Simulation summary

| Compound | System | Method | Remark | Result |
|---|---|---|---|---|
| H/Si(001)-(2×1), H-covered everywhere but the reaction site | reaction CH3* + H* → CH4(g) (recombinative desorption) at the two atoms of one dimer (Si-CH3 and Si-H), 2.36 nm² cell | transition-state theory on rev-vdW-DF2//r2SCAN+rVV10 | r2SCAN+rVV10 missed its lab check on barriers | log10 k (k in s⁻¹) at 400 °C -6.7; log10 k (k in s⁻¹) at 600 °C -2.0; log10 k (k in s⁻¹) at 800 °C 0.9; log10 k (k in s⁻¹) at 1000 °C 2.9 |
| hydroxylated α-cristobalite SiO2(101) with 4.9 single silanols per nm² | reaction O-MoOCl3* + H2O → O-MoOCl2(OH)* + HCl (co-reactant's ligand exchange; following O-H* + MoOCl4 → O-MoOCl3* + HCl; the grafted Mo is bonded to one O of the surface), 1.63 nm² cell | transition-state theory on HSE06-D3(BJ)//r2SCAN+rVV10 | r2SCAN+rVV10 missed its lab check on barriers; the products lie above the transition state | log10 of the rate constant in s⁻¹ from the adsorbed state at 300 °C 7.7; log10 of the rate constant in s⁻¹ from the adsorbed state at 400 °C 8.4 |